| formula | space group | case | method | remark | surface energy [J/m2] |
|---|---|---|---|---|---|
| RbLiPbCl6(11-20) slab | P312 | 13.2 Å thick | DFT (PBEsol) | - | 0.23 |
| HfPdCu(1 1 0) slab | I4mm | 9.5 Å thick | r2SCAN+SOC | doubtful: it includes the strain energy of another functional's geometry | 1.71 |
| La3Rh2In3 | P-62m | (10-10) surface, 13.2 Å film | DFT (PBEsol) | - | 1.08 |
| Y3Pd2Al(1 1 0) slab | P4/mmm | 9.8 Å thick | DFT (PBEsol) | - | 1.17 |
| Zr4AuGa | P4/mcc | (101) surface, 8.4 Å film | r2SCAN meta-GGA | - | 1.66 |
| BaHfAs2 | P63/mmc | (11-20) surface, 8.0 Å film | PET-OMat-S (machine-learned potential) | - | 0.61 |
| Na4SnSe4(1 0 1) slab | P-421c | 10.8 Å thick | HSE06 hybrid DFT | doubtful: it includes the strain energy of another functional's geometry | 0.23 |
| SrSnO3(11-20) slab | R-3c | 11.5 Å thick | HSE06 hybrid DFT | - | 1.24 |
| Nb2CuZn3(10-10) slab | P63/mmc | 4.3 Å thick | DFT (PBEsol) | - | 1.96 |
| Mg4PdAu2 | R-3m | (0001) surface, 7.3 Å film | HSE06 hybrid DFT | doubtful: it includes the strain energy of another functional's geometry | 0.82 |
| Pt2Ni | I4/mmm | (001) surface, 5.5 Å film | HSEsol | doubtful: it includes the strain energy of another functional's geometry | 1.95 |
| AgBr3(11-20) slab | R-3m | 8.4 Å thick | SCAN | doubtful: it includes the strain energy of another functional's geometry | 0.09 |
| Cd5Se4Te(1 0 0) slab | I-4 | 9.7 Å thick | r2SCAN+D3(BJ) | - | 0.75 |
| LaY5Al4(1 1 0) slab | P4/mmm | 5.0 Å thick | r2SCAN meta-GGA | - | 1.04 |
| BaNiF6 | R-3m | (11-20) surface, 11.0 Å film | LDA+U | doubtful: it includes the strain energy of another functional's geometry | 0.35 |
| ZrTiNbN3(1 1 0) slab | I4mm | 4.4 Å thick | r2SCAN meta-GGA | - | 1.39 |
| FeZn2(0 0 1) slab | I41/amd | 16.3 Å thick | DFT (PBEsol) | - | 1.99 |
| CdZn4S2Se3(11-20) slab | R3m | 7.9 Å thick | r2SCAN+SOC | doubtful: it includes the strain energy of another functional's geometry | 0.42 |
| Ti5Ru6As(0 0 1) slab | Immm | 6.4 Å thick | r2SCAN+D3(BJ) | - | 3.37 |
| L12 FePd3 | Pm-3m | (311) surface, 6.9 Å film | AM05 | doubtful: it includes the strain energy of another functional's geometry | 2.08 |
| HfZrTa2Si2(1 0 0) slab | I4mm | 5.7 Å thick | r2SCAN meta-GGA | - | 2.58 |
| ZrGe(0 1 0) slab | Cmcm | 20.1 Å thick | GAM | doubtful: it includes the strain energy of another functional's geometry | 1.78 |
| SrNiGeN(1 0 0) slab | P4/nmm | 3.8 Å thick | DFT (PBEsol) | - | 1.16 |
| Zr2Ti3C5(0 1 0) slab | Immm | 8.9 Å thick | DFT (PBEsol) | - | 1.73 |
| W2RuNi2Si4(11-20) slab | P3m1 | 3.9 Å thick | DFT (PBEsol) | - | 1.99 |
| Hf6C3N2O(1 0 0) slab | C2/m | 20.5 Å thick | r2SCAN+rVV10 | - | 2.38 |
| HfTi5In6(0 0 1) slab | Immm | 19.0 Å thick | DFT (PBEsol) | - | 1.40 |
| Ni2CuSn4 | R-3m | (0001) surface, 8.6 Å film | HSE12s | doubtful: it includes the strain energy of another functional's geometry | 0.95 |
| BaAgSi | P63/mmc | (11-20) surface, 10.9 Å film | PET-OMAD-S (machine-learned potential) | - | 0.75 |
| Fe2PtNi | R-3m | (10-10) surface, 6.0 Å film | PET-OMat-S (machine-learned potential) | - | 2.11 |
| Sr5AgZn4(1 0 1) slab | P4/mmm | 7.5 Å thick | HSE06 hybrid DFT | doubtful: it includes the strain energy of another functional's geometry | 0.61 |
| UHg2(11-20) slab | P6/mmm | 5.1 Å thick | MACE-MPA-0 (machine-learned potential) | - | 0.63 |